Formula, Symmetry, Case, Theory, Remark, Result
Sn-doped CaTiO3 perovskite (2 Sn replacing Ti per 8 f.u.), -, "stress-free P21 structure, one SQS configuration, axes of the pseudocubic cell with a ≤ b ≤ c", DFT-LDA, not checked against measurements; includes local shifts around the defects, site-averaged Ti polar displacement δa 0.012 Å; average polar shift of Ti in the b direction 0.000 Å; mean polar displacement Δ_Ti along c 0.000 Å
CH3CH2I* dissociation to C2H5* + I* at the (110) surface of molybdenum, -, -, r2SCAN+rVV10//rev-vdW-DF2, not checked against measurements, ΔE of reaction with adsorbates at infinite separation -2.31 eV
the gas-phase dissociation CuCp(C2H4)⁺ → Cu(C2H4) + Cp⁺, -, -, ωB97M-V//ωB97X-D3(BJ), not checked against measurements, ΔE_diss(0 K) 4.78 eV
gaseous AgCp⁺, -, "doublet, cation of: (cyclopentadienyl)silver", ωB97X-D3(BJ), -, Hirshfeld charge on Ag 0.68 e; Cp ligand charge (Hirshfeld) 0.32 e; unpaired spin population on silver from Hirshfeld analysis 0.06; total Hirshfeld spin population of the C5H5 fragment 0.95
zinc-blende GeSi, F-43m, "As on Si's site, with the pure elements as reservoirs", HSE, not checked against measurements, defect formation energy at mid-gap 0.31 eV; thermodynamically stable charge state at EF = E_VBM + Eg/2 1 e; ΔEf(q = +1) with the Fermi energy at the VBM -0.24 eV; ΔEf(q = 0) with the Fermi energy at the VBM 0.85 eV
corundum (alumina), -, "hydrogen at an interstitial site complexed with hafnium replacing aluminum, charge -1, C1 but nearly C3 symmetry, local vibrational mode: the highest of 3, mainly a stretch of Hf-H", PBEsol at r2SCAN's lattice, -, harm. freq. 2330 cm^-1
a-GaZnO (Ga:Zn = 2:1), -, "Ga atom (bonded to 4 O; 3.87 Å from the defect) at interstitial H (charge -1; as a hydroxyl; nearest metals Ga at 2.5 Å, Ga at 2.5 Å, Zn at 2.9 Å, Ga at 3.0 Å and Ga at 3.2 Å)", r²SCAN, "not checked against measurements; a learned potential made the glass; metals trap two of the electrons, and in HSE06 such forms are almost never as stable as charge +1; includes a lasting rearrangement of the glass; without the cell's charged background, about 0.2 eV higher per unit of positive charge; with the core hole its sign may differ", initial-state gallium 1s core-electron binding energy minus its mean value in the film without defects 0.29 eV; defect-induced initial-state shift in the Ga 1s binding energy of the same atom -0.12 eV
amorphous HfO2 with 6.7 OH/nm², -, "dimethylbis(methylcyclopentadienyl)hafnium adsorbed on a full inhibitor layer of aniline (bound by aniline + OH* → C6H6N* + H2O; 4.2 per nm²), less one molecule per cell,, 1.19 nm² supercell", transition-state theory on r2SCAN+rVV10, not checked against measurements; one patch of a glass that a learned potential made; with estimated vibrations, Arrhenius Ea for molecular desorption at 250 °C 0.72 eV; log10(A_des / s⁻¹) for molecular desorption at 250 °C 18.4; log10 of the rate constant for non-dissociative desorption in s⁻¹ at 150 °C 9.7; log10 of the rate constant for non-dissociative desorption in s⁻¹ at 250 °C 11.4; log10 of the rate constant for non-dissociative desorption in s⁻¹ at 350 °C 12.5
gaseous GaMe2(PH3)⁺, -, "singlet, cation of: dimethyl(phosphine)gallium", ωB97X-D3(BJ), -, distance between the central Ga atom and a coordinating C atom 1.929 Å; d(Ga–P) 2.513 Å; angle C-Ga-C 148 °; angle C-Ga-P 106 °
Al2O3 on the As-terminated (001) face of In0.5Ga0.5As, -, O atom (bonded to 2 Al at 1.71 to 1.76 Å with an angle of 150°; 2.1 Å into the amorphous Al2O3 from the interface) in a stack, r2SCAN ΔSCF on HSE06 geometries, atoms' shifts narrowly missed their lab check; one small model of the interface; the alloy is an ordered stand-in, O 1s binding energy shift relative to the average inside the amorphous Al2O3 -1.75 eV
beta-magnesium silver antimonide, #129, at the r2SCAN equilibrium geometry, r2SCAN + Boltzmann transport with a constant mean free path, "this method missed its lab check; the bands' parts of the mean Hall coefficient nearly cancel, so unequal scattering could change even its sign", "ordinary Hall coefficient R0 at 295 K in a weak field parallel to a (negative for electron-like carriers) 13.5 ×10⁻¹⁰ m³/C; low-field ordinary Hall coefficient RH at 295 K for B ∥ c 4.78 ×10⁻¹⁰ m³/C; ordinary Hall effect (OHE) coefficient averaged over orientations at 295 K (weak field, negative for electrons) 10.6 ×10⁻¹⁰ m³/C"
gas-phase ligand exchange between MoO2F2 and SiH2Cl2 to form MoH(O)2F and SiHCl2F, -, -, PBE0-D3(BJ)//ωB97X-D3(BJ), not checked against measurements, enthalpy change of the reaction at 298 K -13.0 kJ/mol
otherwise H-passivated Si(110) surface, -, "reaction Si2H5* + H* → SiH2* + SiH4(g) (elimination from an adsorbed fragment; the group's SiH3 leaves with the other site's H, and its Si atom bonds to that site) at two bonded surface atoms (Si-Si2H5 and Si-H), 1.25 nm² supercell", HSE06-D3(BJ)//r2SCAN+rVV10, "its k-points omit Γ, so the gap may be too wide", "calculated thin-slab band gap including surface states before the reaction 2.49 eV; highest occupied orbital energy E_HOMO of the unreacted slab (vacuum level at zero) -5.55 eV; E_LUMO of the slab vs. vacuum (before the step) -3.06 eV; calculated HOMO–LUMO gap of the thin slab at the TS (including surface states) 1.73 eV; calculated final-state band gap Eg of the thin slab (with surface states, without any gas-phase product) 2.34 eV; energy of the slab's highest occupied state with respect to vacuum after reaction and desorption of any gaseous byproduct -5.32 eV"
"one Bi atom on free-standing monolayer 1T-PtSe2 with two Se vacancies, one in each face and as close as they can be", -, -, rev-vdW-DF2 on r2SCAN+rVV10 geometries, not checked against measurements; leaving the opening costs more, penetration barrier through the sheet from the landing site 1.74 eV
α-cristobalite SiO2(101) with 4.9 single silanols per nm², -, "etch step (*O)3Si(NH2) + H2O(g) → (*O)3Si(OH) + NH3(g) (H2O replacing NH2), 1.63 nm² cell", HSE06-D3(BJ)//r2SCAN+rVV10 with a ωB97M-V cluster correction, not checked against measurements, reactant adsorption energy (negative if bound) -0.69 eV; reaction energy from separated reactants to separated products -0.29 eV; energy change on forming the adsorbed products from the separated reactants -0.56 eV; energy required to desorb the volatile reaction product 0.27 eV
"In-Ga-Zn oxide (amorphous, 1:1:2 metal atomic ratio)", -, "In atom (neighbours O at 2.16, 2.18, 2.18, 2.25, 2.26 and 2.31 Å; nearest metal Zn at 3.03 Å; 4.94 Å from the defect) at an O vacancy (charge +1; the missing O was bonded to 1 In and 3 Zn; nearest metals Zn at 1.9 Å, In at 1.9 Å, Zn at 2.3 Å, Zn at 2.5 Å and Zn at 3.5 Å)", r²SCAN, a learned potential made the glass; this form is never the stable one in HSE06, s-channel spin population in the atom's projector augmented-wave sphere 0.001 electrons; p-electron spin moment of the atom within its PAW sphere 0.001 electrons; net spin of d character in the atom's projector augmented-wave sphere 0.000 electrons
acac* + CH3OH* → Hacac* + CH3O* on Ru(10-15), -, "Hacac: acetylacetone (enol), acac: acetylacetonate", harmonic transition-state theory on r2SCAN+rVV10//rev-vdW-DF2, the same calculation in rev-vdW-DF2 missed its lab check on barriers; a lower minimum lies just before the saddle, "log10 of the forward rate constant in s⁻¹ at 200 °C, per site at unit coverages 9.2; log10 of the forward rate constant in s⁻¹ at 300 °C, per site at unit coverages 9.7; log10 of the forward rate constant in s⁻¹ at 400 °C, per site at unit coverages 10.0"
InGaZnO4 in the amorphous state, -, "O atom (bonded to 1 In and 2 Ga at 1.84 to 2.24 Å), pristine, quenched model 3", r2SCAN with semicore states, such values missed their lab check; a learned potential made the glass, ¹⁷O quadrupole coupling C_Q (eQV_zz/h) 4.12 MHz
"antipolar orthorhombic (Pbca) ZrO2 with Al on 6.25% of the cation sites, Ga on 6.25% of the cation sites and compensating vacancies on 3.12% of the O sites", -, "stress-free, one quasi-random Zr28Al2Ga2O62 cell", r²SCAN, not checked against measurements, calculated energy gap (counting any defect levels) 4.21 eV
rhodium (Rh), #225, "self-supporting film (orientation (111), thickness 1.1 nm), 5 atomic layers thick, top surface covered by an ordered nitrogen overlayer at 8 atoms nm⁻², T = 300 K, current ∥ [1-21]", r²SCAN, "not checked against measurements; magnetic here, unlike the bulk, perhaps spuriously; functionals differ widely on its moments; the adsorbed layer is unstable against desorbing as molecules", "ballistic conductance per unit width 22.3 G₀/nm; area-specific ballistic conductance G_bal/A 1.58 ×10¹⁵ S/m²; ballistic conductance per area normalized to the bulk value 0.683; bulk-normalized conductivity (CRTA, same τ as bulk) 0.469; majority-spin ballistic conductance fraction G_maj/(G_maj + G_min) 47 %; ballistic conductance ratio G/G_clean (same crystallographic direction) 0.908"
"Si:Sn (Fd-3m, [Sn] = 3.9×10²⁰ cm⁻³, 0.781% of Si sites)", -, "neutral dopants on a regular lattice, r2SCAN cell of the dopant-free crystal", r²SCAN, -, "average relative lattice constant change expected on relaxing the supercell 0.155 %; ratio of linear lattice strain to dopant concentration, ε/N 4.01 Å³"
reaction SiClOH* → OH* + SiCl* on Ru/Si-terminated CsCl-type RuSi(110), -, -, RPBE//rev-vdW-DF2, -, "ETS − EIS, with the adsorbed reactant as initial state 1.24 eV"
the reaction Ir(C2H4)(Cp)* → Ir(C2H4)* + (Cp)* on Ir(111), -, -, r2SCAN+rVV10//rev-vdW-DF2, "the same calculation in rev-vdW-DF2 missed its lab check; the barrier may be far too high, as the path may not begin at the reactant's lowest pose; DFT didn't follow the whole path", "ETS − EIS, with the adsorbed reactant as initial state 0.86 eV"
an O vacancy near the interface of amorphous Al2O3 on amorphous In3GaZn2O8, -, "0.4 Å into the amorphous Al2O3 from interface 1, at a site bonded to 3 Al", HISS, one site in one model; one charge is only metastable; not converged with the cell's size; a lower structure may be missing; the same calculation in HSE06 missed its lab check, +2/+1 CTL referenced to the VBM of amorphous In3GaZn2O8 5.59 eV; +2/0 CTL referenced to the VBM of amorphous In3GaZn2O8 4.51 eV
otherwise H-covered 4H-SiC(11-20), -, "reaction C2H4(g) → C2H4* (addition to dangling bonds; one C atom bonds to the bare site) at a bare Si atom, co-adsorbed H on an adjacent C, slab supercell with 1.07 nm² surface area per side", ωB97M-V//r2SCAN+rVV10, not checked against measurements, energy change on going from the separated reactants to the product -1.11 eV
Mg3Ru2, #213, at the r2SCAN equilibrium geometry, r²SCAN, -, average Fermi velocity 2.97 ×10⁵ m/s
"In-Ga-Zn oxide (amorphous, 1:4:1 metal atomic ratio)", -, "Ga atom (bonded to 4 O; 3.53 Å from the defect) at an O vacancy holding one H (charge +1; as H on metal; the missing O was bonded to 1 In and 2 Ga; nearest metals Ga at 1.9 Å, In at 2.5 Å, Ga at 2.9 Å, Ga at 2.9 Å and Ga at 3.3 Å)", r²SCAN, "not checked against measurements; a learned potential made the glass; without the cell's charged background, about 0.2 eV higher per unit of positive charge; with the core hole its sign may differ", initial-state gallium 1s core-electron binding energy minus its mean value in the film without defects -0.12 eV; defect-induced initial-state shift in the Ga 1s binding energy of the same atom 0.18 eV
the gas-phase ion-pair formation e⁻ + IrMe(CO)3 → Ir(CO)3⁻ + CH3⁺ + e⁻, -, -, B2GP-PLYP-D3(BJ)//ωB97X-D3(BJ), not checked against measurements, thermochemical reaction threshold ΔE(0 K) 9.82 eV
"freestanding (100)-oriented ZrO2 thin film 6 cation layers thick, cut from the ferroelectric orthorhombic Pca2_1 phase", -, "polar c axis, 1×2 surface cell (51 Å²), unpassivated, 2 Gd_Zr + 1 V_O per cell, Gd in the subsurface (second) cation layer", r2SCAN on r2SCAN+rVV10 geometries, the same calculation in r2SCAN+rVV10 missed its lab check; the doped film is only metastable; the doped film is only metastable with the dopants in the middle, segregation energy E_seg relative to the centre of the film (negative if favourable) -0.123 eV per Gd
Al(CH3)F2 adsorbed on Al-terminated γ-TiAl(110), -, -, detailed balance with unit sticking on rev-vdW-DF2, this method missed its lab check on binding energies, lg(k_des/s⁻¹) at T = 200 °C -2.2; lg(k_des/s⁻¹) at T = 300 °C 1.2; lg(k_des/s⁻¹) at T = 400 °C 3.5
an O vacancy near the interface of amorphous HfO2 on amorphous InGaZnO4, -, "5.6 Å into the amorphous HfO2 from interface 2, at a site bonded to 3 Hf", r²SCAN, one site in one model; shallow levels aren't counted; the defect moves or rebonds away from this site; a lower structure may be missing, only stable charge state within the gap of amorphous InGaZnO4 2 e
"SiH3(NMe2) adsorbed on fluorinated wurtzite ZnO(10-10), with 11.9 F per nm²", -, "coverage 0.75 per nm², reacted: split into SiC2H8N (on O) and H (on Zn), 1 Si-H bond opened", ωB97M-V//r2SCAN+rVV10, "not checked against measurements; the surface is metastable, as it has a lower form; other products may be lower", adsorption energy of the reacted state relative to the gas-phase molecule (negative if exothermic) -1.54 eV